First-principles data

| crystal | space group | system | theory | remark | result |
|---|---|---|---|---|---|
| cubic Ir (iridium) | Fm-3m, cubic | (111) cleavage with Mg replacing Ir atoms at the fracture plane, 1 Mg per 4 primitive in-plane unit cells (planar density 3.91 × 10¹⁴ cm⁻²), electrically neutral cell, cleaved between layers initially 2.22 Å apart, Mg on the relaxed fracture surface | DFT-r2SCAN | - | workfunction (of the face with Mg) 4.87 eV |
| bare (110) surface of rutile GeO2 | - | etch step *GeF3 + HF(g) → *GeF3-F + H (on 1 O) (HF splitting its H-F bond; once the site has reacted with 3 HF), 1.07 nm² supercell | r2SCAN+rVV10 | sensitive to the slab's thickness | highest occupied level of the slab relative to the vacuum level before reaction -7.86 eV; E_LUMO − E_vac of the slab before reaction -5.61 eV; out-of-plane dipole change per cell with the reaction products still adsorbed (relative to the surface before reaction, positive outwards) -0.04 e Å |
| [La(NH2OH)(OH)(H2O)6]²⁺ in aqueous solution | - | square antiprismatic, singlet, ligand bound by 1 amine N, protonated at O on N; ligand, in any protonation state: hydroxylamine | B3LYP-D4/C-PCM with no outer waters | - | bond length d(La–N) to the amine donor 2.784 Å; La–O_OH distance 2.410 Å; distance from La to the nearest coordinated water oxygen 2.647 Å; La–H2O bond length (max) 2.660 Å |
| the reaction Zn(C2H5)2* → Zn(C2H5)* + C2H5* on Rh(111) precovered with 9.9 F per nm² | - | 1.01 nm² cell | r2SCAN+rVV10//rev-vdW-DF2 | the same calculation in rev-vdW-DF2 missed its lab check on clean surfaces' barriers; only an estimate, as no saddle converged; the slab's lower magnetic state isn't used; a reactant or product has no intact minimum | apparent activation energy relative to the gas-phase reactant -3.21 eV |